We ran r2SCAN+rVV10 on Cu2 Ga1 In1 Te4 (space group I-4, tetragonal) and found that its modulus of rigidity is 24 GPa and its Young's modulus is 64 GPa.
When columbite-type MgNb2O6 is calculated with r2SCAN+rVV10, the modulus of rigidity is 77 GPa and the Young's modulus is 199 GPa.
When O9 Sr1 V3 (space group C222_1, orthorhombic) is calculated with r2SCAN meta-GGA, the modulus of rigidity is 11 GPa and the Young's modulus is 30 GPa.
We ran r2SCAN meta-GGA on Cu2 S1 Se3 Si1 Zn1 (space group Cm, monoclinic) and found that its modulus of rigidity is 33 GPa and its Young's modulus is 86 GPa.
We ran r2SCAN meta-GGA on Li18PdTa17O36 (space group P3m1) and found that its modulus of rigidity is 91 GPa and its Young's modulus is 231 GPa.
When Ba7 O48 Ru16 Sr1 (space group P-31m, trigonal) is calculated with r2SCAN meta-GGA, the modulus of rigidity is 38 GPa and the Young's modulus is 101 GPa.
When Au1 B4 C16 N16 Zn1 (space group C2/m, monoclinic) is calculated with r2SCAN+rVV10, the modulus of rigidity is 7 GPa and the Young's modulus is 19 GPa.
We ran r2SCAN+rVV10 on Hf5 O2 (space group C2/c, monoclinic) and found that its modulus of rigidity is 99 GPa and its Young's modulus is 248 GPa.
When LaAu3Si2 (space group C2/m) is calculated with r2SCAN+rVV10, the modulus of rigidity is 33 GPa and the Young's modulus is 91 GPa.
When MgZrGa2 (space group P4/mmm) is calculated with r2SCAN meta-GGA, the modulus of rigidity is 66 GPa and the Young's modulus is 159 GPa.
When La2 Sb4 Zn1 (space group P-4m2, tetragonal) is calculated with r2SCAN+rVV10, the modulus of rigidity is 30 GPa and the Young's modulus is 77 GPa.
We ran r2SCAN meta-GGA on B2 Ga1 In1 O6 (space group R-3, rhombohedral) and found that its modulus of rigidity is 94 GPa and its Young's modulus is 243 GPa.
When C5 Ti4 W1 (space group R-3m, rhombohedral) is calculated with r2SCAN meta-GGA, the modulus of rigidity is 213 GPa and the Young's modulus is 513 GPa.
We ran r2SCAN meta-GGA on Ag1 Ga1 Hf1 (space group P-6m2, hexagonal) and found that its modulus of rigidity is 64 GPa and its Young's modulus is 165 GPa.
When Fe5 Ga1 (space group C2/m, monoclinic) is calculated with r2SCAN meta-GGA, the modulus of rigidity is 84 GPa and the Young's modulus is 214 GPa.
When Sc6WO12 (space group R-3) is calculated with r2SCAN+rVV10, the modulus of rigidity is 84 GPa and the Young's modulus is 220 GPa.
We ran r2SCAN meta-GGA on Si4 V5 (space group Pnma, orthorhombic) and found that its modulus of rigidity is 96 GPa and its Young's modulus is 240 GPa.
We ran r2SCAN+rVV10 on Co3 Dy3 Zn1 (space group Cmcm, orthorhombic) and found that its modulus of rigidity is 31 GPa and its Young's modulus is 83 GPa.
We ran r2SCAN meta-GGA on Hf1 N6 Zr5 (space group C2/m, monoclinic) and found that its modulus of rigidity is 160 GPa and its Young's modulus is 400 GPa.
We ran r2SCAN meta-GGA on Y2MgGe2 (space group Cmmm) and found that its modulus of rigidity is 51 GPa and its Young's modulus is 121 GPa.
We ran r2SCAN meta-GGA on Ni1 Ti1 Y1 (space group P4/nmm, tetragonal) and found that its modulus of rigidity is 34 GPa and its Young's modulus is 91 GPa.
When Cu8 Hg3 Ir1 Se8 Si4 Te8 (space group C2, monoclinic) is calculated with r2SCAN+rVV10, the modulus of rigidity is 23 GPa and the Young's modulus is 62 GPa.
We ran r2SCAN meta-GGA on Al2 Pt5 Zn1 (space group Cmmm, orthorhombic) and found that its modulus of rigidity is 93 GPa and its Young's modulus is 246 GPa.
We ran DFT (PBEsol) on Ti2Ge (space group P-62m) and found that its modulus of rigidity is 80 GPa and its Young's modulus is 203 GPa.
When LiLaTl (space group P-6m2) is calculated with r2SCAN meta-GGA, the modulus of rigidity is 18 GPa and the Young's modulus is 48 GPa.
When B1 N2 Zr4 (space group Cmmm, orthorhombic) is calculated with r2SCAN meta-GGA, the modulus of rigidity is 117 GPa and the Young's modulus is 290 GPa.
We ran r2SCAN meta-GGA on LaGe3 (space group Cmcm) and found that its modulus of rigidity is 45 GPa and its Young's modulus is 111 GPa.
When Ca2 O4 Sn1 (space group Pbca, orthorhombic) is calculated with r2SCAN meta-GGA, the modulus of rigidity is 60 GPa and the Young's modulus is 157 GPa.
We ran r2SCAN meta-GGA on Ca2Rh2Sb (space group C2/c) and found that its modulus of rigidity is 34 GPa and its Young's modulus is 88 GPa.
We ran r2SCAN meta-GGA on Hg1 Mg1 Se4 Zn2 (space group I-4, tetragonal) and found that its modulus of rigidity is 21 GPa and its Young's modulus is 57 GPa.
We ran r2SCAN meta-GGA on Tl2MnGeTe4 (space group I-42m) and found that its modulus of rigidity is 12 GPa and its Young's modulus is 31 GPa.
When Se1 Ta1 Ti1 (space group P4/nmm, tetragonal) is calculated with r2SCAN+D4, the modulus of rigidity is 45 GPa and the Young's modulus is 109 GPa.